Q: What does r2SCAN+rVV10 give for tetragonal Cs<sub>5</sub>I<sub>4</sub>F in I4?
A: The iodine electric field gradient (V<sub>zz</sub>) is -3.28 ×10²¹ V/m², the EFG asymmetry parameter η at the I site is 0.48, the magnitude of the I quadrupole coupling constant is 54.5 MHz, the highest I NQR frequency is 15.7 MHz, the fluorine electric field gradient (V<sub>zz</sub>) is -0.47 ×10²¹ V/m² and the EFG asymmetry parameter η at the F site is 0.00.

Q: What does DFT-r2SCAN give for NbIrAuZn in P4mm?
A: The niobium electric field gradient (V<sub>zz</sub>) is 2.47 ×10²¹ V/m², the EFG asymmetry parameter η at the Nb site is 0.00, the magnitude of the Nb quadrupole coupling constant is 19.1 MHz, the highest Nb NQR frequency is 3.18 MHz, the zinc electric field gradient (V<sub>zz</sub>) is 1.22 ×10²¹ V/m² and the EFG asymmetry parameter η at the Zn site is 0.00.

Q: What does r2SCAN+rVV10 give for Rb2Bi2PaS6 in C2/m?
A: The rubidium electric field gradient (V<sub>zz</sub>) is -4.83 ×10²¹ V/m², the EFG asymmetry parameter η at the Rb site is 0.24, the magnitude of the Rb quadrupole coupling constant is 15.6 MHz, the highest Rb NQR frequency is 7.87 MHz, the bismuth electric field gradient (V<sub>zz</sub>) is -4.09 ×10²¹ V/m² and the EFG asymmetry parameter η at the Bi site is 0.99.

Task: estimate the r2SCAN+rVV10 result for tetragonal BaAg<sub>2</sub>AlTe<sub>4</sub> in I-42m.
Answer: silver electric field gradient (V<sub>zz</sub>) 8.25 ×10²¹ V/m², EFG asymmetry parameter η at the Ag site 0.00, barium electric field gradient (V<sub>zz</sub>) -1.29 ×10²¹ V/m², EFG asymmetry parameter η at the Ba site 0.00, magnitude of the Ba quadrupole coupling constant 7.39 MHz and highest Ba NQR frequency 3.69 MHz

Task: estimate the DFT-r2SCAN result for monoclinic Sc<sub>3</sub>O<sub>2</sub>S<sub>2</sub> in C2/m.
Answer: oxygen electric field gradient (V<sub>zz</sub>) 0.87 ×10²¹ V/m², EFG asymmetry parameter η at the O site 0.46, magnitude of the O quadrupole coupling constant 0.538 MHz, highest O NQR frequency 0.156 MHz, sulfur electric field gradient (V<sub>zz</sub>) 0.97 ×10²¹ V/m² and EFG asymmetry parameter η at the S site 0.60

Q: What does r2SCAN+U give for triclinic CsTi(SO<sub>4</sub>)<sub>2</sub> in P-1?
A: The cesium electric field gradient (V<sub>zz</sub>) is 5.25 ×10²¹ V/m², the EFG asymmetry parameter η at the Cs site is 0.11, the magnitude of the Cs quadrupole coupling constant is 0.435 MHz, the highest Cs NQR frequency is 0.093 MHz, the titanium electric field gradient (V<sub>zz</sub>) is 8.25 ×10²¹ V/m² and the EFG asymmetry parameter η at the Ti site is 0.23.

Task: estimate the DFT-r2SCAN result for rhombohedral Ra<sub>2</sub>AcBiO<sub>6</sub> in R-3.
Answer: radium electric field gradient (V<sub>zz</sub>) 9.86 ×10²¹ V/m², EFG asymmetry parameter η at the Ra site 0.00, bismuth electric field gradient (V<sub>zz</sub>) 0.34 ×10²¹ V/m², EFG asymmetry parameter η at the Bi site 0.00, magnitude of the Bi quadrupole coupling constant 3.44 MHz and highest Bi NQR frequency 0.574 MHz

Task: estimate the DFT-r2SCAN result for tetragonal Nb<sub>9</sub>VO<sub>25</sub> in I-4.
Answer: vanadium electric field gradient (V<sub>zz</sub>) 4.03 ×10²¹ V/m², EFG asymmetry parameter η at the V site 0.00, magnitude of the V quadrupole coupling constant 5.06 MHz and highest V NQR frequency 1.09 MHz